Calculated properties

Formula & Symmetry & Functional & Enthalpy of formation [eV atom⁻¹] \\
\hline
Bi$_{2}$SbSe$_{3}$ & P$\bar{3}$m1, No. 164 & r²SCAN & -0.4 \\